Simulation summary

crystal, symmetry, system, functional, remark, result
Br⁻ + SiHFBr⁺ ion-pair channel of gas-phase SiHFBr2 under electron impact, -, -, CCSD(T)//ωB97X-D3(BJ), not checked against measurements, thermodynamic threshold (T = 0 K) 8.68 eV
"N–Si bond cleavage in adsorbed SiN, leaving N* and Si*, on RuAl(100) with Al termination", -, -, rev-vdW-DF2, not checked against measurements, ΔE_r (each adsorbed species calculated separately) 0.26 eV
"amorphous SiO2 after drying, with exposed, strained Si and a free OH coverage of 1.4 per nm²", -, "reaction O-H* + HfCl4 → O-HfCl3* + HCl, 1.45 nm² supercell", HSE06-D3(BJ)//r2SCAN+rVV10, not checked against measurements; one patch of a glass that a learned potential made; the slab has a lower form, "ΔE, separated reactants → adsorbed products -0.94 eV; reaction energy between isolated reactants and isolated products -0.49 eV; ΔE_des (gaseous product) 0.44 eV"
wurtzite ZnO co-doped with Li (25% of cation sites) and Sc (25% of cation sites), -, "stress-free, Zn24Li12Sc12O48 SQS supercell, one configuration, monodomain", DFT-LDA, the same calculation in r2SCAN+rVV10 missed its lab check, "clamped-film piezoelectric coefficient d33,f along c 27.47 pm/V"
F-exchanged Si(100)-(2×1):H (one H per dimer atom) with 5.1 H per nm² converted to F, -, "reaction H(surface) + 1/2 F2(g) → F(surface) + 1/2 H2(g), 1.18 nm² surface cell", rev-vdW-DF2//r2SCAN+rVV10, r2SCAN+rVV10 missed its lab check on metals, average reaction energy from zero to this coverage -3.66 eV
"fluorinated bixbyite In2O3(111), with 3.4 F per nm²", -, "reaction In(NH3)2* + 3 F* → In vacancy + InF3(NH3)2(g) at a top In atom (originally bonded to 3 O and 3 F), 1.78 nm² cell", rev-vdW-DF2//r2SCAN+rVV10, not checked against measurements; a state may be metastable, desorption energy of the etching product 2.93 eV
"vacancy-compensated HfO2:Al (space group Pca21, 12.5 at.% Al on a cation basis, 3.12% of O sites empty, dopants filling neighboring cation planes ⊥ c in turn)", -, "fully relaxed Hf28Al4O62 supercell, single-domain, x_1 along the long axis and x_3 along P, with P referenced to fluorite", GGA-PBEsol, "not checked against measurements; uncertain, as one strain is very soft", piezoelectric strain coefficient d33 -2.1 pm/V; piezoelectric strain coefficient d31 -6.6 pm/V; piezoelectric strain coefficient d32 -0.8 pm/V; piezoelectric strain coefficient d15 -9.8 pm/V; piezoelectric strain coefficient d24 16.7 pm/V
CuAl, C2/m, "(201) surface, outer planes as cut: AlCu/Al/Cu2/Cu at depths of 0.0/0.1/0.7/0.8 Å, axes: 12.1 × 4.1 × 6.9 Å", optB88-vdW//rev-vdW-DF2, not checked against measurements, E_vac − E_F 4.50 eV
gaseous AlCl(NCO)⁻, -, "singlet, anion of: chloro(isocyanato)aluminium", ωB97X-D3(BJ), -, distance between the aluminum and chlorine atoms 2.270 angstrom; distance between the aluminum and nitrogen atoms 1.910 angstrom; θ_Cl-Al-N 96 deg
Si2Cl6 on Si-terminated TiSi(210) (b < c < a setting), -, -, r2SCAN+rVV10//rev-vdW-DF2, the same calculation in rev-vdW-DF2 missed its lab check on binding energies, "ΔG of adsorption at 200 °C and a pressure of 10 Pa, harmonic adsorbate model 0.36 eV; ΔG of adsorption at 300 °C and a pressure of 10 Pa, harmonic adsorbate model 0.62 eV; ΔG of adsorption at 400 °C and a pressure of 10 Pa, harmonic adsorbate model 0.89 eV"
gas-phase reaction As(NEt2)3 + NH3 → As(NH2)(NEt2)2 + HNEt2, -, -, ωB97M-V//PBE0-D3(BJ), not checked against measurements; the barrier from the reactants' complex may be much higher, "ΔH^‡ at 298 K for one step, referenced to isolated reactants 133.5 kJ mol⁻¹; apparent Gibbs free energy barrier of the single step at 298 K and 1 bar, relative to infinitely separated reactants 185 kJ mol⁻¹; apparent Gibbs free energy barrier of the single step at 500 K and 1 bar, relative to infinitely separated reactants 218 kJ mol⁻¹; apparent Gibbs free energy barrier of the single step at 700 K and 1 bar, relative to infinitely separated reactants 250 kJ mol⁻¹"
isolated Ag adatom on the bare AlN(10-10) surface, -, -, rev-vdW-DF2, the same calculation in r2SCAN+rVV10 missed its lab check on barriers, "E_d (hopping, easiest direction) 0.237 eV; activation energy for adatom hopping in the second easiest direction 0.492 eV"
wurtzite Al0.75Sc0.25N with Hf on 2.08% of the cation sites and C on 2.08% of the anion sites, -, "stress-free, one quasi-random Al35Sc12HfCN47 cell, single domain", HSE, the same calculation in r2SCAN+rVV10 missed its lab check, "piezoelectric strain coefficient d33 17.6 pm/V; piezoelectric strain coefficient d31 -6.3 pm/V; piezoelectric strain coefficient d15 -2.3 pm/V; clamped-film piezoelectric coefficient d33,f along c 10.52 pm/V"
gaseous GaO, -, name: gallium monoxide, PBE0-D3(BJ)//ωB97X-D3(BJ), this method's mean absolute error is over its lab check's limit, EA_ad 2.39 eV
InGaZnO4, P2/m, "S on O's site, Ga and Zn ordered in rows, charge +3, spin 1/2, on the O site with 3 In and 1 Zn at a mean 2.12 Å, about C1 symmetry, nucleus: O with 1 Zn at 2.02 Å, 2 In at 2.16 to 2.20 Å and 1 S at 2.27 Å, 2.27 Å from the atom with the most spin", PBEsol on HSE06 geometries, this charge is never the stable one, "¹⁷O hyperfine coupling (A_xx + A_yy + A_zz)/3 -68.3 MHz; axial component of the ¹⁷O hyperfine tensor, (A∥ − A_iso)/2 -39.9 MHz; electric quadrupole interaction constant eQV_zz/h of O-17 -3.54 MHz; net unpaired spin inside the atomic Voronoi polyhedron 0.261 electrons"
the reaction SiH3N(C(CH3)(NCH3))(CH3)* → SiH2N(C(CH3)(NCH3))(CH3)* + H* on Si-terminated NiSi2(111), -, -, optB88-vdW//rev-vdW-DF2, not checked against measurements, ΔE_r (each adsorbed species calculated separately) -0.79 eV
monoclinic hafnium(IV) oxide, P21/c, "aluminum–vacancy defect pair (Al_Hf–V_O), lowest formation energy configuration for each q", r²SCAN, not checked against measurements, "minimum principal component of the elastic dipole tensor, charge state -1, Fermi level at the valence band maximum (positive for expansion) -14.8 eV; intermediate principal double-force moment of the defect (elastic dipole, positive = expansive), charge -1, Fermi level at the top of the valence band -4.6 eV; elastic dipole tensor, max. principal value (q = -1, E_F at VBM, > 0 for expansion) -2.3 eV"
amorphous In-Ga-Zn oxide (In:Ga:Zn = 2:2:1), -, "O atom (bonded to 2 In and 1 Ga; 3.15 Å from the defect) at interstitial H (charge -1; as H on metal; nearest metals In at 1.9 Å, In at 1.9 Å, Zn at 3.0 Å, Ga at 3.3 Å and In at 3.4 Å)", LAK on r2SCAN geometries, such values missed their lab check; a learned potential made the glass; usually not the lowest form at this charge, oxygen-17 quadrupolar coupling C_Q 2.46 MHz
copper dialuminide, I4/mcm, "diffusion of interstitial iodine, iodine substitutes for and ejects a lattice aluminum atom during migration, bottleneck saddle for 3D percolation, 4 Cu and 5 Al around I, host Al pushed off the lattice sites", r²SCAN, "rough, from a coarse k-mesh", V_rel 54.6 Å³
Ti(CH3C(CH2)CH3)F3 adsorbed on Al-terminated Al3Ti(110), -, -, rev-vdW-DF2, -, "shortest bond from adsorbate Ti to surface Ti 2.65 angstrom; shortest Ti-Al distance (adsorbate Ti, surface Al) 2.73 angstrom; shortest C-Al distance (adsorbate C, surface Al) 2.11 angstrom; shortest F-Al distance (adsorbate F, surface Al) 1.85 angstrom; Ti-C bond length of the adsorbed species 2.37 angstrom; max. C-C bond length (adsorbate) 1.55 angstrom"
"hydroxylated monoclinic ZrO2(-111), with 4.5 bridging OH per nm²", -, "tetrakis(dimethylamido)hafnium adsorbed on a full inhibitor layer of aniline (bound by aniline + OH* → C6H6N* + H2O; 2.3 per nm²), 1.33 nm² cell", r2SCAN+rVV10, it binds more strongly between the inhibitors, "minimum H(molecule)–Zr(surface) distance 2.49 angstrom; Δz of the precursor's Hf from the undisturbed layer's top heavy atom, positive above it 1.7 angstrom; net Bader charge on the adsorbed molecule 0.02 e"
interstitial O in a stack of monoclinic HfO2(001) between Ti3AlC(001) electrodes, -, "4.1 Å inside the electrode from interface 1, 7.5×10¹³ per cm²", r²SCAN, one site in one model; only its sign was checked against measurements, electron barrier shift (positive for an increase in effective work function) -0.01 eV
F on O's site in amorphous In-Ga-Zn oxide (In:Ga:Zn = 1:3:2), -, "at an O site originally bonded to Ga at 1.82 Å, Zn at 1.99 Å, Zn at 2.00 Å, Zn at 2.02 Å", HISS, a learned potential made the glass; not checked against measurements; one site in one model, reaction energy ΔE for V_O (charge 0) + ½F2 → filled site (charge +1) with E_F at the conduction band minimum (negative if favourable) -4.30 eV; reaction energy ΔE for V_O (charge +2) + ½F2 → filled site (charge +1) with E_F at the conduction band minimum (negative if favourable) -5.41 eV
w-AlN:B with B at 4.17% of cation sites, -, "(0001) film, in-plane biaxial strain -1%, a single quasi-random Al46B2N48 configuration", r2SCAN+rVV10, -, "mean Born effective charge of aluminum at right angles to the c axis 2.53 e; Z*_33(Al), mean, with axis 3 along c 2.68 e; mean Born effective charge of boron at right angles to the c axis 2.37 e; Z*_33(B), mean, with axis 3 along c 2.35 e; mean Born effective charge of nitrogen at right angles to the c axis -2.52 e; Z*_33(N), mean, with axis 3 along c -2.67 e"